Computed values

wurtzite AlN (P63mc), Si on Al's site next to Zr on Al's site, charge 0, spin 1, about C1 symmetry, nucleus: Al with 4 N at 1.89 to 1.94 Å, 2.8 Å from the atom with the most spin by HSE06 (remark: the isotropic part lacks core polarization) => a_iso(²⁷Al) -2.88 MHz, ²⁷Al anisotropic hyperfine constant b (A∥ = a + 2b) 1.98 MHz
α-Al2O3 (R-3c), C on O's site next to Zn on Al's site, charge -1, spin 1, about C1 symmetry, nucleus: Al with 5 O at 1.86 to 1.97 Å and 1 C at 2.07 Å, 2.07 Å from the atom with the most spin by HSE06 (remark: the isotropic part lacks core polarization) => a_iso(²⁷Al) 37.8 MHz, ²⁷Al anisotropic hyperfine constant b (A∥ = a + 2b) 6.04 MHz